First-principles data

Crystal  Space group  expt.  Theory  Formation energy from the elements [eV/atom]
orthorhombic TiRu4Si3  Pmmm  -  r²SCAN  -0.75
orthorhombic CaRu2Sb3  Cmcm  -  r²SCAN  -0.40
tetragonal ScPd5P  P4/mmm  -  r²SCAN  -0.80
NdCo9Si4  I4/mcm  -  r²SCAN  -0.39
tetragonal Rh5Ir2Pt  I4/mmm  -  r²SCAN  -0.04
tetragonal RhIrPt  I4mm  -  r²SCAN  0.01
cubic Ta3Al  Pm-3n  Ta3Al (phase not stated): formation enthalpy -37.2 kJ/mol (298 K, Knudsen effusion mass spectrometry)  r²SCAN  -0.15
tetragonal Mg2PdPt6  P4_2/mnm  -  r²SCAN  -0.51
Zr3Pd4P3  Pnma  -  r²SCAN  -1.11
tetragonal Y5Ir4Cu  P4/mmm  -  r²SCAN  -0.75
Mg2Ru5SnSi2  P4/mbm  -  r²SCAN  -0.31
tetragonal Ti2Pd2Cu2InAl  P-4m2  -  r²SCAN  -0.49
triclinic C9H11CdClN6O  P-1  -  r2SCAN+rVV10  -0.16
Ni6Pt12Cu  R-3  -  r²SCAN  -0.09
tetragonal NaLiAl2Te4  I-4  -  r2SCAN+rVV10  -0.80
monoclinic Ti4RhPt3  Pm  -  r²SCAN  -0.95